Calculated properties

r²SCAN run on amorphous InGaZnO₄ cooled from the melt at 270 K/ps, Ga atom (bonded to 4 O; 3.63 Å from the defect) at interstitial H (charge +1; as a hydroxyl; nearest metals Zn at 2.4 Å, Zn at 2.5 Å, Ga at 2.6 Å, In at 2.8 Å and Zn at 2.8 Å) (remark: such values missed their lab check; a learned potential made the glass; includes a lasting rearrangement of the glass; the sign means little, as η is near 1) finished: ⁷¹Ga quadrupole coupling constant (C_Q) = -19.3 MHz, asymmetry parameter η of the electric field gradient tensor = 0.94